{"formula": "AlB2-type YB2", "sg": "P6/mmm", "xc": "PET-OMAD-S (machine-learned potential)", "VRH shear modulus G [GPa]": 139.6, "Hill Young's modulus E_H [GPa]": 321.5, "stiffness matrix element C11 [GPa]": 329.1, "stiffness matrix element C12 [GPa]": 50.49, "stiffness matrix element C13 [GPa]": 78.29, "stiffness matrix element C33 [GPa]": 312.6}
{"formula": "LuPd2Si2 (lutetium palladium silicide)", "sg": "#139", "xc": "PET-OMAD-S (machine-learned potential)", "VRH shear modulus G [GPa]": 42.24, "Hill Young's modulus E_H [GPa]": 114.7, "stiffness matrix element C11 [GPa]": 171.4, "stiffness matrix element C12 [GPa]": 92.56, "stiffness matrix element C13 [GPa]": 123.0, "stiffness matrix element C33 [GPa]": 209.8}
{"formula": "zinc-blende ZnTe", "case": "+1.5% (001) biaxial strain", "lab value": "unstrained ZnTe (F-43m): shear modulus 23.5 GPa, Young's modulus 61.1 GPa, Poisson's ratio 0.31, longitudinal speed of sound 3.8 km/s (298 K)", "xc": "PBEsol", "VRH shear modulus G [GPa]": 23.92, "Hill Young's modulus E_H [GPa]": 61.70, "total energy per atom referenced to zero strain [meV atom⁻¹]": 1.906, "Poisson's ratio from the Hill-averaged bulk and shear moduli": 0.290, "polycrystalline P-wave velocity [km/s]": 3.773}
{"formula": "Al2 As1 Sb1", "sg": "#115", "xc": "PBE", "VRH shear modulus G [GPa]": 33.63, "Hill Young's modulus E_H [GPa]": 84.29, "maximum zone-centre vibrational frequency of the computational cell [cm-1]": 359.7, "Poisson's ratio from the Hill-averaged bulk and shear moduli": 0.253, "polycrystalline P-wave velocity [km/s]": 5.111, "shear sound speed (polycrystalline) [km/s]": 2.938}